Calculated properties

When platinum at a substitutional site in osmium (Os) [P63/mmc, No. 194] is calculated with r2SCAN (remark: not checked against measurements), the Pt defect formation energy (reference: elemental bulk Pt) is 0.51 eV.
When gaseous Sc(NH2)(OEt)2 (name: amidodiethoxoscandium) is calculated with binary-encounter-Bethe (BEB) theory on Hartree-Fock orbitals with an ωB97M-V threshold (remark: not checked against measurements), the peak electron-impact total ionization cross section (TICS) is 19.7 Å² and the incident electron energy at maximum ionization cross section is 81 eV.
We ran r2SCAN on Ni migration by the vacancy mechanism in ZrC [Fm-3m] (on Zr's site, paired with a vacancy of Zr) and found that its Bader charge of Ni in the lowest-energy configuration is 0.35 e, its m_Ni, lowest-energy state is 0 μ_B, its relaxation volume in the lowest-energy state is 3.0 Å^3 and its shortest Ni–C interatomic distance in the most stable configuration is 1.78 Å.
When the reaction HBr(g) → Br(surface) + 1/2 H2(g) on initially bare Ag(111), after adsorbing 10.4 Br per nm² (0.86 nm² cell) is calculated with RPBE//r2SCAN+rVV10 (remark: r2SCAN+rVV10 missed its lab check; a rebuilt layer, which a real surface needn't reach), the coverage-averaged reaction energy, 0 → this coverage is -0.33 eV.
When an O vacancy near the interface of orthorhombic HfO2(100) on amorphous SiO2 (5.8 Å into the orthorhombic HfO2 from interface 1, total charge 0, reaction: among the atoms of the O vacancy + H2, a step that breaks Hf-H and forms Hf-H and Hf-H) is calculated with r2SCAN+rVV10 (remark: one path at one site in one model; the start was held apart, and is no minimum; not checked against measurements), the reaction energy ΔEr (EFS − EIS) is -0.88 eV.
We ran RPBE on rescaled r2SCAN geometries on cleavage through a sheet of Pt on Rh sites in the (111) plane of Rh [Fm-3m] (4.0 Pt per nm² or 1 per 4 primitive cells of the plane, neutral cell, cut between atomic planes 2.19 Å apart) (remark: not checked against measurements; may be of another magnetic state) and found that its rigid ΔW_sep per Pt atom (doped minus pure crystal) is -0.34 eV, its σ_max of the rigid traction–separation curve (estimated at the r²SCAN peak position) is 28.7 GPa and its relative change in cohesive strength vs. the pure crystal (estimated at the r2SCAN peak-stress separation) is -3.7 %.
When a shorted capacitor of polar (Pca21) Hf0.5Zr0.5O2 (111) between Ru(0001) electrodes (6 cation planes thick, ordered alloy, hcp Ru strained to fit the film, abrupt single-domain model, polarization counted from cubic fluorite, with Mo in place of all the outermost cations and 1 O added for each outermost cation at its top interface, polarized away from the top interface) is calculated with HSE06 band edges on the r2SCAN+rVV10 line-up (remark: this method missed its lab check), the electron injection barrier at the electrode from which the polarization points away is 2.92 eV, the φBn at the interface where P points from the film into the electrode is 2.54 eV, the hole injection barrier at the electrode from which the polarization points away is 2.84 eV and the hole barrier height for polarization directed toward the interface is 3.22 eV.
When intact adsorbed H2O on AlN(0001) slab with three F adatoms per four first-layer Al atoms (coverage 1.00 per nm²) is calculated with r2SCAN on r2SCAN+rVV10 geometries (remark: the slab has an unscreened polarization field; a bond of the surface opens), the vacuum-level shift upon adsorption (vs. the adsorbate-free surface) is 0.22 eV.
When an O atom (bonded to 2 In and 2 Zn; 3.28 Å from the defect) at an O vacancy (charge 0; the missing O was bonded to 1 In, 1 Ga and 1 Zn; nearest metals Ga at 1.4 Å, Zn at 1.6 Å, In at 2.1 Å, Zn at 3.3 Å and Zn at 3.4 Å) in non-crystalline In–Ga–Zn oxide with [In]:[Ga]:[Zn] = 5:1:3 is calculated with LAK on r2SCAN geometries (remark: such values missed their lab check; a learned potential made the glass), the ¹⁷O NMR quadrupolar coupling parameter C_Q is -1.17 MHz.
We ran TASK on r2SCAN geometries on Zr-doped α-Ga2O3 (R-3c) with 3.12% of the Ga sites substituted (1.3×10²¹ cm⁻³) (periodic array of neutral dopants, at the undoped r2SCAN lattice, no spin-orbit coupling) (remark: not checked against measurements) and found that its number of conduction electrons per impurity atom is 1.
We ran r2SCAN on HSE06 geometries on C on O's site next to Zn on Al's site in alpha-Al2O3 [R-3c] (charge -1, spin 1, about C1 symmetry, nucleus: C with 3 Al at 1.91 to 2.07 Å and 1 Zn at 2.14 Å, part of the defect and with the most spin) (remark: in a test radical the isotropic part was over 25% off the all-electron value) and found that its carbon-13 contact hyperfine coupling is 75.6 MHz and its dipolar part of the ¹³C hyperfine interaction, (A∥ − A_iso)/2 is -34.3 MHz.
We ran PBEsol on random substitution of nitrogen by fluorine in ditantalum nitride (Ta2N) [P-3m1, No. 164] (3.0 per 100 lattice sites, or 9% of the N sites) (remark: many defects may have changed form on relaxing) and found that its electronic density of states at the Fermi energy, N(EF) is 0.43 states/(eV atom).
We ran rev-vdW-DF2 on the band of the Si-O stretch of O bonded to Hf and Si (mixed with the Hf-O stretch of O bonded to Hf and Si; one mode per cell) at the reacting site before the step O-HfI3* + H2O → O-HfI2(OH)* + HI (earlier: HfI4 binds at O-H and loses I as HI) on alpha-cristobalite SiO2 (101) surface carrying 4.9 × 10¹⁴ single silanols/cm² (1.6 nm² cell) (remark: such values missed their lab check in r2SCAN+rVV10) and found that its harmonic vibrational wavenumber ν̃ is 988 cm^-1.
When an O atom (bonded to 2 In and 1 Ga; 3.43 Å from the defect) at an O vacancy holding one H (charge -1; as H on metal; the missing O was bonded to 2 In and 1 Ga; nearest metals In at 1.6 Å, In at 2.1 Å, Ga at 2.4 Å, Zn at 3.6 Å and In at 3.9 Å) in non-crystalline In–Ga–Zn oxide with [In]:[Ga]:[Zn] = 10:1:1 is calculated with LAK on r2SCAN geometries (remark: such values missed their lab check; a learned potential made the glass; it may ionize in a larger cell; metals trap two of the electrons, and in HSE06 such forms are almost never as stable as charge +1), the ¹⁷O NMR quadrupolar coupling parameter C_Q is 4.43 MHz.
When 4H-SiC:V (P63mc, [V] = 3.0×10²¹ cm⁻³, 6.25% of Si sites) (periodic array of neutral dopants, site beside 4 C (quasi-cubic), at the undoped r2SCAN lattice, no spin-orbit coupling) is calculated with r2SCAN (remark: not checked against measurements), the centroid of the lowest majority-spin V d-derived conduction-band level above the VBM is 3.06 eV, the Ed,min − EV for the lowest majority-spin V d level in the conduction band is 2.43 eV, the top of the lowest spin-majority V d-derived band in the CB, measured from the VBM is 3.55 eV, the fractional occupation of the lowest-energy majority-spin V d level in the CB is 0.0 % and the share on V of the lowest majority-spin V d level in the conduction band is 61 %.
We ran r2SCAN ΔSCF on the fluorine-vacancy pair (F_O–V_Ti) in tetragonal STO (charge -3, on the O site with 2 Ti at 1.96 Å and 4 Sr at 2.67 to 2.85 Å, atom: Sr with 1 F at 2.54 Å and 11 O at 2.63 to 3.01 Å, 2.5 Å from the defect) (remark: such values missed their lab check, which had only other elements) and found that its EB(Sr 3d) − EB(Sr 3d, perfect crystal) is 0.17 eV, its initial-state component of the strontium 3d XPS chemical shift, referenced to the defect-free host is 0.14 eV and its screening contribution to the Sr 3d binding-energy shift with respect to the pristine crystal is 0.03 eV.